gaseous MoO(OEt), name: ethoxooxomolybdenum / CCSD(T)//ωB97X-D3(BJ) (remark: not checked against measurements) / vertical IE: 7.71 eV / first adiabatic ionization energy: 7.62 eV / vertical electron affinity EA_v: 0.92 eV / EA_adiab: 1.02 eV / negative-ion vertical detachment energy: 1.01 eV
gaseous AsF2Br, name: bromodifluoroarsine / r2SCAN-D4//ωB97X-D3(BJ) (remark: this method's mean absolute error is over its lab check's limit) / vertical IE: 11.01 eV
gaseous GeCl3(acac), name: (acetylacetonato)trichlorogermane / B2GP-PLYP-D3(BJ)//ωB97X-D3(BJ) (remark: not checked against measurements) / vertical IE: 9.76 eV / adiabatic IE with rearrangement upon ionization: 9.01 eV / vertical electron affinity EA_v: 0.79 eV / EA_adiab: 1.38 eV / negative-ion vertical detachment energy: 1.84 eV
gaseous LaMe3, name: trimethyllanthanum / B2GP-PLYP-D3(BJ)//ωB97X-D3(BJ) (remark: not checked against measurements) / vertical IE: 8.10 eV / first adiabatic ionization energy: 7.23 eV / vertical electron affinity EA_v: 0.64 eV / EA_adiab: 0.69 eV / negative-ion vertical detachment energy: 0.74 eV